Calculated properties

r2SCAN+D4 gives the (001) face of triclinic Ti<sub>2</sub>Sb<sub>3</sub>S<sub>4</sub> in P-1 a work function φ of 5.70 eV.
r2SCAN predicts that the (12-2) face of monoclinic InPdRhMn in P2<sub>1</sub>/m has a work function φ of 4.59 eV.
r2SCAN predicts that the (113) surface of La2Pd5Si2 in P4/mmm has a work function φ of 3.71 eV.
r2SCAN predicts that the (11-20) face of hexagonal Nb<sub>5</sub>N<sub>6</sub> in P6<sub>3</sub>/mcm has a work function φ of 3.68 eV.
PBEsol predicts that the (211) surface of Ca3ZnO in Pm-3m has a work function φ of 2.80 eV.
r2SCAN predicts that the (101) face of orthorhombic Ru<sub>2</sub>PrB<sub>2</sub> in Fddd has a work function φ of 3.62 eV.
r2SCAN predicts that the (0001) face of hexagonal Sn<sub>3</sub>Zr<sub>5</sub>O in P6<sub>3</sub>/mcm has a work function φ of 3.32 eV.
r2SCAN predicts that the (01-12) face of rhombohedral Zn<sub>3</sub>Pd<sub>3</sub>IrLi in R-3m has a work function φ of 4.44 eV.